Calculated properties

compound	space group	case	method	remark	result
beta-Ga2O3	No. 12	substitutional Se impurity at the O site (Se_O), defect charge +1, S = 1/2, O position (3 × Ga, d_avg = 1.91 Å), ~C1 point symmetry	hybrid DFT (HSE06)	this charge is never the stable one	net spin on all the Ga atoms 0.05 electrons; net spin on all the O atoms 0.39 electrons; net spin on all the Se atoms 0.56 electrons
zinc-blende GaP	No. 216	substitutional Hf impurity at the Ga site (Hf_Ga), charge state -1, S = 1, approximately C_3v symmetry	r2SCAN on HSE06 geometries	-	net spin on all the Ga atoms 0.49 electrons; net spin on all the Hf atoms 0.86 electrons; net spin on all the P atoms 0.65 electrons
α-GaN	-	Mn–Zn complex (Mn_Ga–Zn_Ga), q = +1, S = 1, approx. Cs point group	hybrid DFT (HSE06)	-	net spin on all the Ga atoms 0.09 electrons; net spin on all the Mn atoms 2.22 electrons; net spin on all the N atoms -0.32 electrons; net spin on all the Zn atoms 0.00 electrons